crystal & space group & case & theory & remark & result \\
\hline
calcium monophosphide (CaP) & P6̄2m & tin-for-phosphorus substitution (site 1 of 2), 1 in 18 & SevenNet-l3i5+D3(BJ) (machine-learned potential) & - & substitutional energy 1.59 eV \\
HfTa2MoC4 & I-4m2 & - & HSE06 & - & enthalpy of formation -0.59 eV/atom \\
MgZnSn₆O₈ & - & 2D sheet & LAK & doubtful & IP 3.30 eV \\
Zr2RuZn3 & R-3m & neutral Zr-on-Ru antisite, 24-atom cell & LDA & - & electronic density of states near the Fermi level (within about 0.4 eV) 0.858 states/eV per atom \\